Simulation summary

## sinoite (disilicon dinitride oxide), (010)-oriented surface, slab thickness = 11.1 Å
DFT-PBE results
EA: 3.5 eV

## GaAlInSc$_{2}$N$_{5}$ [Cm]
DFT-PBE results
average distance from Al to its 5 nearest neighbors: 2.114 Å
average distance from Ga to its 5 nearest neighbors: 2.109 Å

## rock-salt PbSe [Fm-3m], (001) surface, 15.4 Å film
WC results
surface energy γ: 0.3 J/m^2

## GeIn$_{2}$Te$_{4}$ [R3m], bromine replacing tellurium (Br$_{\mathrm{Te}}$) (next to 3 Ge and 3 In), 25% Br substitution
rev-vdW-DF2 results
average DOS within approximately ±0.4 eV of the Fermi level: 0.370 states/eV per atom